{"formula": "gas-phase reaction AlCl2(NHtBu) → AlCl2 + NHtBu", "xc": "a collision-limit estimate on ωB97M-V//PBE0-D3(BJ)", "remark": "not checked against measurements", "upper-bound log10 k(p→∞) at 200 °C, with k in s⁻¹": -26.9, "upper-bound log10 k(p→∞) at 300 °C, with k in s⁻¹": -18.7, "upper-bound log10 k(p→∞) at 400 °C, with k in s⁻¹": -13.0}
{"formula": "freestanding Hf0.5Zr0.5O2 membrane with (111) faces and 4 cation layers, derived from the monoclinic P21/c polymorph", "case": "Hf and Zr in alternate planes, bare", "xc": "r2SCAN+rVV10", "remark": "not checked against measurements", "tensile surface stress along the 7.29 Å in-plane lattice vector (compression negative) [N/m]": 4.72, "surface stress perpendicular to the 7.29 Å cell edge (tensile positive) [N/m]": 2.10, "magnitude of the shear component of the surface stress along the 7.29 Å axis [N/m]": 1.36}
{"formula": "interstitial hydrogen in amorphous indium zinc oxide (In:Zn = 1:2)", "case": "charge -1, with H bonded to In at 1.86 Å, In at 1.94 Å, and 2.63 Å from the nearest O", "xc": "DFT-r2SCAN", "remark": "a learned potential made the glass; this method's wavenumbers just missed their lab check", "maximum harmonic vibrational wavenumber of H [cm-1]": 1607, "Bader charge on H [e]": -0.46}
{"formula": "4H-SiC(0001) with H on all other sites", "case": "reaction SiCl3CH3(g) → SiCl2CH3* + Cl* (dissociative adsorption) at two neighbouring top atoms (bare Si and bare Si), 0.98 nm² cell", "xc": "ωB97M-V//r2SCAN+rVV10", "remark": "r2SCAN+rVV10 missed its lab check on barriers; a spin crossing wasn't calculated; a structure isn't fully relaxed", "ΔE‡ (from the adsorbed state) [eV]": -0.24, "maximum uphill energy along the reaction pathway, from any state to any later one [eV]": 0.00}
{"formula": "gas-phase dissociative ionization e⁻ + RhCp(CO)(NCMe) → RhCp(CO)⁺ + MeCN + 2 e⁻", "case": "NCMe: acetonitrile", "xc": "PBE0-D3(BJ)//ωB97X-D3(BJ)", "remark": "not checked against measurements", "0 K thermochemical threshold energy [eV]": 8.17}
{"formula": "wurtzite Al0.75Sc0.25N with Zn on 4.17% of the cation sites and Zr on 4.17% of the cation sites", "case": "stress-free, one quasi-random Al32Sc12Zr2Zn2N48 cell, single domain", "xc": "DFT (LDA)", "remark": "not checked against measurements", "e33 piezoelectric coefficient [C/m2]": 2.68, "e31 piezoelectric coefficient [C/m2]": -0.79, "e15 piezoelectric coefficient [C/m2]": -0.31, "thin-film piezoelectric stress constant e31,f (clamped) [C/m2]": -2.57}
{"formula": "aqueous cleavage of the In-O bond of [In(OH)3-OSi(OH)3]⁻ (a cluster model of a silicate of In) by H2O2 (keeping its O-O bond)", "case": "3 further explicit waters, etchant at 1 mol/L, a path on which the metal first binds the new group", "xc": "ωB97M-V/SMD//B3LYP-D4", "remark": "this method missed its lab check; includes the metal's uptake of water; the metal may hold too few waters; forms with a further bridge, which can be much lower, were left out", "E_elec(RC) rel. to isolated reactants [kJ mol⁻¹]": -89.2, "electronic energy change from the separated reactants to the first transition state (forming the In-O bond) [kJ mol⁻¹]": -65.6, "Eel(INT1, bond intact, new non-water group on the metal) − Eel(separated reactants) [kJ mol⁻¹]": -75.5, "electronic energy ΔE of the second TS (transfer of 2 H) measured from the separated reactants [kJ mol⁻¹]": -32.4, "relative electronic energy of intermediate 2 with the bond uncleaved and a new ligand other than water at the metal center (separated reactants = 0) [kJ mol⁻¹]": -51.2, "electronic energy of the third saddle point (In-O breaking) relative to the separated-reactant limit [kJ mol⁻¹]": -48.1}
{"formula": "antiparallel (AP) bilayer PtS2 at 50% of the sliding displacement from AbC/AcB to AbC/BaC", "case": "at +4% biaxial strain, sites lettered from the bottom, anions in capitals", "xc": "optB86b-vdW", "remark": "not checked against measurements; sensitive to the choice of valence shells", "E − E(AbC AcB) [meV per unit cell]": 28.76, "interlayer distance between facing atomic planes [Å]": 2.832}